DFT results

- H2O on Ru(0001) at an initial Cp coverage of 1.9 nm⁻², cell cross-section 1.59 nm^2: RPBE//rev-vdW-DF2 (remark: the same calculation in rev-vdW-DF2 missed its lab check on clean surfaces; the clean surface's cell may differ in width) shift in adsorption energy vs. the clean surface (positive if weaker) 0.20 eV
- atomic H adsorbed on Rh(211) precovered with 11.2 H per nm², 1.78 nm² cell: optB88-vdW//rev-vdW-DF2 (remark: the same calculation in rev-vdW-DF2 missed its lab check on clean surfaces; the clean surface's cell may differ in width) shift in adsorption energy vs. the clean surface (positive if weaker) 0.13 eV
- H2O2 adsorbed on Ir(111) precovered with 7.8 CO per nm², 1.03 nm² cell: RPBE//rev-vdW-DF2 (remark: the same calculation in rev-vdW-DF2 missed its lab check on clean surfaces; it binds differently on the clean surface) shift in adsorption energy vs. the clean surface (positive if weaker) 0.58 eV
- adsorbed SiH2Cl2 on the mixed Ni/Si-terminated (111) surface of NiSi with an ethylcyclopentadienyl (EtCp) precoverage of 1.9 per nm², cell cross-section 1.54 nm^2: RPBE//rev-vdW-DF2 (remark: the same calculation in rev-vdW-DF2 missed its lab check on clean surfaces; an adsorbed state may be short-lived; the clean surface's cell may differ in width) shift in adsorption energy vs. the clean surface (positive if weaker) 0.10 eV
- SiH4 on N(CH3)2-covered, Si-terminated NbSi2(10-12) (N(CH3)2 coverage 3.9 nm⁻²), cell cross-section 1.53 nm^2: r²SCAN+rVV10//rev-vdW-DF2 (remark: the same calculation in rev-vdW-DF2 missed its lab check on clean surfaces; the layer rearranges into a higher form than its reference, and a lower one may exist; it may split as it lands; an adsorbed state may be short-lived) shift in adsorption energy vs. the clean surface (positive if weaker) 0.56 eV
- COOH coadsorbed with acac on Mo(110) (acac preadsorbed at 2.3 nm⁻²), 1.75 nm² cell, acac: acetylacetonate: r²SCAN+rVV10//rev-vdW-DF2 (remark: the same calculation in rev-vdW-DF2 missed its lab check on clean surfaces; the layer has a lower arrangement that the search missed; the clean surface's cell may differ in width) shift in adsorption energy vs. the clean surface (positive if weaker) 0.37 eV
- adsorbed HCl on CoSi(100) (mixed Co/Si termination, H precoverage 15.4 nm⁻²), cell cross-section 1.17 nm^2: r²SCAN+rVV10//rev-vdW-DF2 (remark: the same calculation in rev-vdW-DF2 missed its lab check on clean surfaces; the slab's lower magnetic state isn't used; it binds differently on the clean surface) shift in adsorption energy vs. the clean surface (positive if weaker) 0.26 eV
- CH3 adsorbed on Al-terminated θ-CuAl2(001) precovered with 2.2 Me-amd per nm², 1.83 nm² cell, Me-amd: N,N'-dimethylacetamidinate: RPBE//rev-vdW-DF2 (remark: the same calculation in rev-vdW-DF2 missed its lab check on clean surfaces; the layer has a lower arrangement that the search missed; the clean surface's cell may differ in width) shift in adsorption energy vs. the clean surface (positive if weaker) 0.19 eV